Calculated properties

| Formula | Case | Method | Remark | log10(k/s⁻¹) at 25 °C, with the molecule already next to the bond | log₁₀ k_eff (effective rate per bond in s⁻¹, equilibrium with 1 bar gas, 25 °C) |
|---|---|---|---|---|---|
| organosilicate glass (SiCOH) with one methyl group to each Si (modelled as Si22C22O33H66) | reaction Si-O + HF → Si-F + H-O of one molecule with one Si-O bond, at one 1.63 Å bond picked as typical, with the attacked Si bonded to 3 O and 1 C, and the leaving O to 2 Si at an angle of 148° to the bond | transition-state theory on r2SCAN+rVV10 | not checked against measurements; the glass is a bond-switching model; may be several orders of magnitude too high; a higher saddle may lie on the way; no tunnelling or back reaction | -8.8 | -9.5 |